Simulation summary

FrHF2 in I4/mcm by r2SCAN meta-GGA → ΔHf -2.37 eV atom⁻¹
Ta4VRu3 in P4/mmm by r2SCAN meta-GGA → ΔHf -0.40 eV atom⁻¹
SrSn4 in Imma by r2SCAN meta-GGA → ΔHf -0.27 eV atom⁻¹
Mn3MgCu2O8 in P4_332 by r2SCAN+U → ΔHf -1.81 eV atom⁻¹
Rh7Y4P6 in Im-3m by r2SCAN meta-GGA → ΔHf -1.20 eV atom⁻¹
Mn2MgCuBa2F14 in P-1 by r2SCAN+U → ΔHf -3.25 eV atom⁻¹
Ga3PtV12 in Pmmm by r2SCAN meta-GGA → ΔHf -0.32 eV atom⁻¹
ordered Ga0.1875Al0.8125 in Amm2 by r2SCAN meta-GGA → ΔHf 0.04 eV atom⁻¹
NiNaP3O9 in R3 by r2SCAN+U → ΔHf -2.31 eV atom⁻¹
TmCo12B6 in R-3m by r2SCAN meta-GGA → ΔHf -0.25 eV atom⁻¹
Sr2Ni2Ir in C2/c by r2SCAN meta-GGA → ΔHf -0.10 eV atom⁻¹
Cu11Ga3 in Amm2 by r2SCAN meta-GGA → ΔHf -0.09 eV atom⁻¹
Bi2MgCaSr in Cmc2_1 by r2SCAN+rVV10 → ΔHf -0.96 eV atom⁻¹
YFe2P2 in I4/mmm by r2SCAN meta-GGA → ΔHf -0.89 eV atom⁻¹
Sn4SI6 in C2/m by r2SCAN+rVV10 → ΔHf -0.53 eV atom⁻¹
Ga8Pd2Ni in C2/m by r2SCAN meta-GGA → ΔHf -0.28 eV atom⁻¹